We ran HSE06 hybrid DFT on Sr₂PbSiCl₂ (C2/c, No. 15) and found that its incompressibility is 24 GPa.
When titanium nitride (Ti₃N) (P6₃22, No. 182) is calculated with HSE06 hybrid DFT, the incompressibility is 181 GPa.
When the La-Y-Cu compound LaY₂Cu (P4/mmm, No. 123) is calculated with SevenNet-0 (machine-learned potential), the volume per atom is 28 Å³ per atom.
When SbSeCl (C2/m) (+1% biaxial strain in the (100) plane) is calculated with r2SCAN+rVV10, the volume per atom is 28 Å³ per atom.
When strontium palladium hydride (SrPdH₆) (R3̄m, No. 166) (-0.75% uniaxial strain along [0001]) is calculated with MACE-MPA-0 (machine-learned potential), the ΔE vs. the undeformed cell is 0.075 meV per atom and the tension-positive uniaxial stress is -0.308 GPa.
When TaPtAl (F-43m) is calculated with DFT (PBEsol), the volume per atom is 18 Å³ per atom.
We ran OFR2 on the Mg-Rh-Ir compound Mg₃Rh₂Ir (Cmmm, No. 65) (remark: doubtful: it includes the strain energy of another functional's geometry) and found that its E_f is -0.3 eV atom⁻¹.
We ran HSE06 hybrid DFT on Tl2Ga2AlAs5 (R3m) (on the lattice of Tl2Ga2AlSb5) and found that its electronic density of states near the Fermi level (within about 0.2 eV) is 0.047 states/eV per atom.
When Cs₂MgPbSeS₃ (Cm, No. 8) is calculated with HSE06 hybrid DFT, the highest phonon frequency at q = 0 for the cell used in the calculation is 325.8 cm^-1 and the enthalpy of mixing ΔH_mix from the I4̄2m end members Cs₂MgPbSe₄ and Cs₂MgPbS₄ is 2.035 meV per atom.
We ran vdW-DF2 on aluminum tin selenide (Al₂SnSe) (I4̄2d, No. 122) (+2% biaxial strain in the (110) plane) and found that its volume per atom is 31 Å³ per atom.
We ran PET-MAD-S 1.6+D3(BJ) (machine-learned potential) on ordered In₀.₄Ga₀.₆P (I4̄m2, No. 119) and found that its E_f is -0.4 eV atom⁻¹.
When Cd₄BiTeSBr (I4̄m2, No. 119) is calculated with rev-vdW-DF2, the volume per atom is 27 Å³ per atom.